First-principles data

Ba1 Ge1 O6 Te1 in #149 by r2SCAN => volume 14.7 Å³/atom
Pd1 Sr7 in #87 by r2SCAN => volume 47.7 Å³/atom
Li7Rh in I41/amd by r2SCAN => volume 16.3 Å³/atom
NiGa3 in P4/mmm by r2SCAN => volume 14.8 Å³/atom
Cs2HgF2 in P4/nmm by r2SCAN => volume 28.6 Å³/atom
B4 Ca1 in #62 by r2SCAN => volume 9.8 Å³/atom
Hg1 O2 Tl2 in #164 by r2SCAN+rVV10 => volume 22.4 Å³/atom
C2 Mo1 Nb1 in #166 by r2SCAN => volume 10.8 Å³/atom